First-principles data

HoOCl (P4/ncc) by r2SCAN+rVV10 (remark: 4f levels left out) -> calculated energy band gap 5.3 eV
rhombohedral Mg₃W₇N₁₂ (R-3) by r2SCAN meta-GGA -> calculated energy band gap 0.0 eV
monoclinic Ta₂WO₇ (P2₁) by r2SCAN+rVV10 -> calculated energy band gap 0.5 eV
orthorhombic Li₂V(PO₄)F₂ (Pnma) by HSE06 hybrid DFT -> calculated energy band gap 3.4 eV
Cs26Al2P6Te7 (P-3) by HSE06 hybrid DFT -> calculated energy band gap 1.3 eV
In2W3N6 (Cm) by r2SCAN meta-GGA -> calculated energy band gap 0.9 eV
monoclinic Sr₂ScRuO₆ (P2₁/c) by HSE06 hybrid DFT -> calculated energy band gap 2.0 eV
rhombohedral ZnScO₂ (R-3m) by r2SCAN meta-GGA -> calculated energy band gap 1.2 eV
cubic Ti₂CuSn (Fm-3m), NSP calculation by r2SCAN meta-GGA -> calculated energy band gap 0.0 eV
Be4AlO4N (P3m1) by r2SCAN meta-GGA -> calculated energy band gap 6.0 eV
triclinic Cu₂SiO₃(SeO₃) (P-1) by HSE06+D3 -> calculated energy band gap 3.5 eV
moganite-type aluminium orthophosphate by HSE06 hybrid DFT -> calculated energy band gap 7.7 eV; vs observed: AlPO4 (phase not stated): optical gap 8.1 eV
tetragonal gallium antimonate (I4₁md) by r2SCAN+rVV10 -> calculated energy band gap 1.8 eV
tetragonal Pt₃HgCd₂ (P4/nmm) by HSE06 hybrid DFT -> calculated energy band gap 0.0 eV
LaNiMn2N3 (P212121) by r2SCAN meta-GGA -> calculated energy band gap 0.0 eV
orthorhombic YPtSn (Pnma) by r2SCAN meta-GGA -> calculated energy band gap 0.0 eV
phase II disodium sulfate by r2SCAN meta-GGA -> calculated energy band gap 6.0 eV
monoclinic BaV₃NS₄ (P2₁) by HSE06 hybrid DFT -> calculated energy band gap 0.9 eV
Sr2ZnGeS5 (P21/c) by r2SCAN meta-GGA -> calculated energy band gap 2.5 eV
K2NaLiNb4O8 (P-3m1) by HSE06 hybrid DFT -> calculated energy band gap 2.2 eV
orthorhombic SrPtS₂ (Cmcm) by r2SCAN meta-GGA -> calculated energy band gap 0.4 eV
tetragonal ordered Mg₀.₅Hg₀.₅Te (I-42d) by HSE06 hybrid DFT -> calculated energy band gap 1.6 eV
cubic CoPdZn₂ (Fm-3m) by r2SCAN meta-GGA -> calculated energy band gap 0.0 eV
tetragonal Cu₃NbO₄ (I-42m) by HSE06 with spin-orbit coupling -> calculated energy band gap 1.3 eV